DFT-HSE06 predicts that Ba2Sr2Se3Te (#47) ((001) in-plane biaxial strain of -2%) has a calculated smallest valence-to-conduction band gap at the same k-point of 2.497 eV, an energy relative to the unstrained structure of 6.811 meV per atom and a ⟨σ_∥⟩ (tension positive) of -1.614 GPa. PET-OMat-S+D3(BJ) (machine-learned potential) predicts that Zr2Sn3S6Se4 (#156) has an atomic volume of 23.4 Å³ per atom. SevenNet-l3i5 (machine-learned potential) predicts that La6TaO12 (#148) has a lowest q = 0 optical phonon frequency ν_opt (minus sign if imaginary) of 79.64 1/cm. SG4 gives Sr4CuAg3Zn2 (#8) a density of states within about 0.2 eV of the Fermi energy of 0.516 states/eV per atom. SCAN predicts that InAl3BAs5 (#8) has an average electron effective mass of 0.40 m₀. DFT-PBEsol predicts that ScNbMnFe (#131) has a density of states within about 0.2 eV of the Fermi energy of 0.948 states/eV per atom, a degree of spin polarisation around E_F of -39.38 % and a largest single-site spin moment (m_max) of 0.394 μ_B. rVV10 gives NbPt2Se5Te (#156) an E_form of -0.41 eV atom⁻¹. EAM (force field) gives Ta5Co4Mo (#123) a shear modulus (VRH average) of 40.33 GPa, a VRH-averaged elastic modulus E of 112.2 GPa, a C11 of 182.5 GPa, a C12 of 171.5 GPa, a C13 of 155.0 GPa and a C33 of 220.9 GPa. AK13 gives Pb3GeO5 (#215) a relative permittivity ε_r (electronic contribution, averaged over directions) of 5.343, a long-wavelength refractive index n_∞ averaged over polarisation directions of 2.312 and a signed birefringence (n_ε − n_ω) of 0.000. HSE03+SOC gives MgPd4O8 (#166) (sheared by +3.6% between the [11-20] and [1-100] axes) (remark: doubtful) a calculated smallest valence-to-conduction band gap at the same k-point of 0.926 eV. DFT-PBEsol gives ReNiSn (F-43m) an atomic volume of 16.7 Å³ per atom. DFT-r2SCAN predicts that CuGe4Se3Te2 (#107) has an atomic volume of 23.2 Å³ per atom. PET-OMat-S (machine-learned potential) predicts that LuC2 (lutetium dicarbide) (#15) (in the GdC2 lattice) has a shear modulus (VRH average) of 17.33 GPa, a VRH-averaged elastic modulus E of 46.07 GPa, a ν_H of 0.329, a longitudinal sound speed in the polycrystalline material of 3.019 km s⁻¹, a v_t (polycrystal) of 1.523 km s⁻¹ and a Debye temperature from elastic constants of 207.3 K. SOGGA11 gives Ni3Ge (Imma) (on the lattice of Pt3Ge) a calculated band gap E_g of 0.00 eV. DFT (LDA) gives FeZn3O4 (Amm2) (spins 120° spiral) a net spin moment of 0.00 μ_B/atom. DFT-HSE06 predicts that BaAg2SnSe3Te (#1) has a calculated smallest valence-to-conduction band gap at the same k-point of 1.175 eV. DFT-r2SCAN gives Pb2SnSiP4 (I-4) (remark: doubtful: the gap is so narrow that the bands may be inverted) an average electron effective mass of 0.34 m₀. DFT-r2SCAN predicts that YAlB2O6 (#148) has a calculated smallest valence-to-conduction band gap at the same k-point of 6.238 eV. PET-OMat-S (machine-learned potential) predicts that La2Sb (I4/mmm) (+3.6% biaxial strain in the (001) plane, other dimensions held) has an energy relative to the unstrained structure of 24.73 meV per atom and a ⟨σ_∥⟩ (tension positive) of 3.085 GPa. HSEsol predicts that orthorhombic zinc silicon nitride (#33) (sheared by +1.5% between the [001] and [100] axes) has a calculated smallest valence-to-conduction band gap at the same k-point of 5.111 eV. HISS predicts that K3Tl2AuO2Te (#115) has an average electron effective mass of 0.51 m₀. DFT-PBEsol predicts that Co4Ag3 (I4/mmm) has a mass per unit volume of 10.07 g/cm3, an average nearest-neighbor distance ⟨d_NN⟩ of 2.490 angstrom, an a of 2.705 angstrom, a c lattice constant of 25.20 angstrom and a mean bond length between the Ag site and its 12 nearest neighbours of 2.757 angstrom. r2SCAN+SOC predicts that Ba2IrO4 (I4/mmm) (+1% biaxial strain in the (001) plane) has a density of states within about 0.2 eV of the Fermi energy of 0.460 states/eV per atom, an energy relative to the unstrained structure of 2.704 meV per atom and a ⟨σ_∥⟩ (tension positive) of 2.688 GPa. DFT-PBEsol predicts that RbVCl6 (#12) has an atomic volume of 27.6 Å³ per atom.